First-principles data

BaCu2P4 (Fddd, orthorhombic), with the lattice vectors of BaAu2P4 by HSE06 => calculated smallest direct gap 0.885 eV
In4Ga2As3Sb3 (P3m1, trigonal), +1% [1-100] uniaxial strain, lateral dimensions fixed by PBEsol (remark: without LO-TO splitting) => highest zone-center phonon 239 cm-1
GeCdSn2SbAs3 (Cm, monoclinic) by PET-OMat-S (machine-learned potential) (remark: without LO-TO splitting) => highest zone-center phonon 228 cm-1
VNbMo6 (Amm2, orthorhombic) by PET-OMAD-S (machine-learned potential) => lowest optical phonon at the zone centre (negative if imaginary) 171.2 cm⁻¹
K2ZnZrS4 (P2/m, monoclinic) by r2SCAN => calculated smallest direct gap 1.209 eV
CsInSe2 (I-4m2, tetragonal) by WC => lowest optical phonon at the zone centre (negative if imaginary) 54.27 cm⁻¹
WPtCd (P4/nmm, tetragonal), -1.5% equibiaxial strain in (001) by MACE-MPA-0 (machine-learned potential) => volume 16.8 Å³/atom
Na2InGaS4 (I-4, tetragonal) by r2SCAN+D3(BJ) => volume 23.9 Å³/atom
H3OCl (R3m, rhombohedral) by SevenNet-0+D3(BJ) (machine-learned potential) (remark: without LO-TO splitting) => highest zone-center phonon 2861 cm-1
NaC2S2 (C2/m, monoclinic) by r2SCAN (remark: without LO-TO splitting) => highest zone-center phonon 1483 cm-1
LaPtGe3 (I4mm) by HSE12s => calculated band gap 0.00 eV
WMo2SSe5 (Cm, monoclinic) by HSE06 => calculated band gap 1.45 eV
CsPbTlCl6 (P312, trigonal), (11-20) plane strained biaxially by +2%, remaining dimensions unchanged by HSE06 => calculated band gap 3.02 eV
ZrW2S2Se4 (P-3m1, trigonal) by rVV10 => volume 21.7 Å³/atom
Ca4SeTe3 (Cmmm, orthorhombic) by GAM => volume 32.6 Å³/atom
TaPt8 (I4/mmm, tetragonal), under uniaxial strain of +1.6% in the [100] direction by PBEsol => volume 15.2 Å³/atom